{"formula": "subsurface interstitial N under the Si-terminated C49-TiSi2(021) surface", "case": "axes a < c < b, the most weakly bound atom of an adsorbed layer of 9.8 N atoms/nm² (8 per cell), with the others left on the surface, most stable site 2.37 to 4.73 Å deep", "xc": "rev-vdW-DF2", "remark": "the real surface would probably be partly covered by its own adatoms; the layer reconstructs the surface, and other reconstructions may be lower", "Δz of N from the topmost clean-surface atoms (positive outward) [Å]": -3.06, "shortest N–Si distance [Å]": 1.79, "shortest N–Ti distance [Å]": 2.07, "minimum separation between this N and the remaining N adatoms [Å]": 3.87, "Bader charge on N [e]": -2.03}
{"formula": "transition state for N diffusion into Al/Ru-terminated RuAl(110)", "case": "N coverage 1.3 atoms/nm², between the most stable subsurface sites at depths of up to 2.15 Å and 2.15–4.3 Å", "xc": "rev-vdW-DF2", "Δz of N from the topmost clean-surface atoms (positive outward) [Å]": -1.07, "shortest N–Ru distance [Å]": 1.82, "shortest N–Al distance [Å]": 1.91, "Bader charge on N [e]": -1.44}